With PBEsol+D3(BJ), we obtain for Cu2Br3Cl (Pm) a calculated band-gap energy of 0.00 eV.